According to PBEsol, a (110)-oriented Ru4Zr5Hf surface (P4/mmm, #123) (4.6 Å slab) (remark: doubtful) has a density of states within about 0.2 eV of the Fermi level of 0.890 states/eV per atom. At the PBEsol level, a neutral N-site vacancy (V_{N}) (site 4 of 5) in GaInSc3N5 (R3m, #160) (supercell size: 40 atoms, reference: pure elements) shows a defect formation energy of 2.4 eV. At the LDA level, a neutral Hg vacancy (site 1 of 5) in CdHg5Te6 (P3m1) (36-atom cell) shows a calculated gap between filled and empty levels of 0.000 eV. According to r2SCAN+SOC, Cu2LaMg6 (P4/mmm, #123) has a density of states within about 0.4 eV of the Fermi level of 0.503 states/eV per atom. According to HSE06, CsVAs2S7 (C2) has a volume of 29 Å³/atom. According to PBEsol, Br substituting for Te in Zr6RuTe2 (P31m) (1 in 6) has a substitution energy of 1.3 eV. According to r2SCAN+D3(BJ)+SOC, TiZr2TaSe8 (P2/m) has a density of states within about 0.4 eV of the Fermi level of 0.365 states/eV per atom. At the PET-OMat-S (machine-learned potential) level, GaAgPd2 (P4/mmm, #123) shows a bulk modulus of 122 GPa. At the vdW-DF-cx level, Pb at the In position (Pb_{In}) in In2Ni9Sc (C2/m, #12) (substituted fraction x = 1/6) shows a density of states within about 0.4 eV of the Fermi level of 1.208 states/eV per atom, a spin polarisation near the Fermi level of -9.05 %, a net spin moment of the cell of 2.957 μB and a largest spin moment on one atom of 0.144 μB. At the MACE-MPA-0 (machine-learned potential) level, a neutral Sr-site vacancy (V_{Sr}) (site 1 of 7) in Sr15Ba (P4/mmm, #123) (Sr-rich limit, 32-atom supercell) shows a defect formation energy of 0.9 eV. At the r2SCAN level, Zn5LiCu8 (C2/m, #12) shows a density of 8.181 g/cm³, a mean distance to the nearest neighbour of 2.558 Å, a lattice constant a of 4.424 Å, a lattice constant b of 18.29 Å, a lattice constant c of 4.420 Å and a β of the conventional cell of 107.0 °. At the HSE06 level, TmNaS2O8 (P21/m, #11) shows a calculated band gap of 4.8 eV. According to r2SCAN, a neutral Sb-on-As antisite (site 1 of 2) in In3PAsSb (Pmm2) (24-atom cell, from the pure elements) has a defect formation energy of 0.4 eV. At the LDA level, a (101) surface slab of CoNb2 (approx. thickness 10 Å, Mn instead of the outermost Co) shows a work function of 4.4 eV. At the HSE06 level, P at the S position (P_{S}) in PdCs2S2 (Immm, #71) (substituted fraction x = 1/14) shows a lattice constant a of 3.722 Å, a lattice constant b of 7.583 Å, a lattice constant c of 10.47 Å, a mean distance from the doped site to its 2 nearest neighbours of 2.310 Å and a change in volume per atom of 0.577 %. According to PET-MAD-S 1.6+D3(BJ) (machine-learned potential), Mo4Se5Te3 (Cm) has a shear modulus (Hill average) of 32.93 GPa, a Young's modulus (Hill average) of 78.43 GPa and a Poisson's ratio (Hill average) of 0.191. According to r2SCAN, U2CaSrO8 (P2/m, #10) has a highest zone-centre vibration of the computed cell of 686.4 cm⁻¹ and an energy of mixing from SrUO4 and CaUO4 in the R-3m structure of 6.421 meV/atom. According to PET-OMAD-S (machine-learned potential), a neutral V-on-Ir antisite in TiV2Ir (P42/mmc) (32-atom cell, from the pure elements) has a defect formation energy of 2.2 eV. According to r2SCAN+SOC, AlTaTiN (P-6m2, #187) has a density of states within about 0.4 eV of the Fermi level of 0.415 states/eV per atom. At the r2SCAN level, GaPtGe (F-43m, #216) shows a lattice constant a of 5.968 Å, a density of 10.54 g/cm³, a mean distance to the nearest neighbour of 2.584 Å and a shortest distance between two atoms of 2.584 Å. According to PBEsol+DMFT, Ir5Ni (P4/mmm) has a largest lasting moment of a d shell in the paramagnet of 0.125 μB, a largest instantaneous moment of a d shell of 1.063 μB and a mass enhancement of the quasiparticles of 1.106. At the rVV10 level, Te at the I position (Te_{I}) in Bi2Se2ClI (P3m1, #156) (substituted fraction x = 1/4) (remark: doubtful: the moment doesn't fit the electron count, so bands are partly filled on this k-mesh) shows a net spin moment of the cell of 0.794 μB and a largest spin moment on one atom of 0.225 μB. According to r2SCAN, AlZrSc (I4mm, #107) has a density of states within about 0.2 eV of the Fermi level of 0.705 states/eV per atom and a mean Fermi velocity of 3.619 10⁵ m/s. At the vdW-DF-C09 level, a (11-20)-oriented NiCo3 surface (R-3m, #166) (7.3 Å slab) (remark: doubtful: it includes the strain energy of another functional's geometry) shows a surface energy of 3.3 J/m2.